Simulation summary

[LDA + Kubo-Greenwood on PBEsol geometries] Si2V [P6222], randomly distributed V vacancies, mean over directions with stationary atoms, defect-to-lattice-site ratio 5.8:100, or 17% of the vanadium positions (remark: not checked against measurements; the host has few or slow carriers, so it may be off severalfold): ρ0 = 220 uOhm cm, specific residual resistivity of the defects ρ0/c = 38 μΩ cm per % of sites
[optB88-vdW//rev-vdW-DF2] reaction Ru(tmm)(CO)3* → Ru(CO)3* + tmm* on Ru(0001) precovered with 3.8 NH per nm², 1.59 nm² cell, tmm: trimethylenemethane (remark: the same calculation in rev-vdW-DF2 missed its lab check on clean surfaces' barriers; an adsorbed state may be short-lived; the barrier may be too high, as the path starts above the reactants' lowest state; DFT didn't follow the whole path): activation barrier relative to the adsorbed reactant = 0.84 eV
[ωB97M-V//ωB97X-D3(BJ)] dissociative attachment process e + MoBr4 → Br + MoBr3⁻ in the gas phase (remark: not checked against measurements): minimum energy thermochemically required for the reaction at 0 K = -0.14 eV
[r2SCAN+rVV10] bare W(110), C atom (in C2H6N; bonded to 3 H and N; one of 2 alike) of the adsorbed product of the step SiMe3* → SiMe2* + Me* (earlier: SiMe3(NMe2) dissociates at its bond to NMe2), coverage 0.88 per nm² (remark: the product may have lower forms): C-H bond distance = 1.10 angstrom, C-N bond distance = 1.47 angstrom, vertical distance above the highest heavy atom of the adsorbate-free surface = 2.7 angstrom
[a collision-limit estimate on ωB97M(2)//PBE0-D3(BJ)] gas-phase reaction GeH2(OH2) → GeH2 + H2O (remark: not checked against measurements): log10 of the upper limit to the high-pressure-limit rate constant (s⁻¹) at 200 °C = 10.4, log10 of the upper limit to the high-pressure-limit rate constant (s⁻¹) at 300 °C = 11.3, log10 of the upper limit to the high-pressure-limit rate constant (s⁻¹) at 400 °C = 11.9
[HSE06 on r2SCAN geometries] amorphous InGaZnO_x (In/Ga/Zn molar ratio 1/3/2), Ga atom (bonded to 4 O; 3.84 Å from the defect) at interstitial H (charge -1; as a hydroxyl; nearest metals Ga at 2.3 Å, Zn at 2.6 Å, Ga at 2.7 Å, Zn at 2.9 Å and Zn at 3.3 Å) (remark: such values missed their lab check; a learned potential made the glass; metals trap two of the electrons, and in HSE06 such forms are almost never as stable as charge +1): ⁷¹Ga quadrupolar coupling constant C_Q = 10.1 MHz
[HSE06] wurtzite BeO [P63mc], vacant oxygen site neighboring a vacant oxygen site, lowest formation energy configuration for each q (remark: not checked against measurements): relaxation volume ΔV_rel of the 0 charge state = -3.7 Å³, formation energy sensitivity to equibiaxial tensile strain in the (001) plane for the defect with charge 0, ∂E_form/∂ε = 81 meV/%, slope of defect formation energy vs. axial tensile strain, uniaxial stress in the [100] direction, q = 0 = 30 meV/%
[rev-vdW-DF2//r2SCAN+rVV10] otherwise H-covered 4H-SiC(0001) with bilayer steps, reaction SiCl3CH3(g) → SiCl2CH3* + Cl* (dissociative adsorption; SiCl2CH3 goes to the C atom and Cl to the Si atom) at an atom of a step's edge and the lower terrace's nearest (bare C and bare Si), 2.62 nm² cell (remark: r2SCAN+rVV10 missed its lab check on barriers): transition-state energy relative to the adsorbed state = 0.09 eV, transition-state energy relative to the separated reactants = -0.50 eV, reverse activation energy = 1.79 eV, effective energy barrier (largest climb from any state to any later state on the path) = 0.09 eV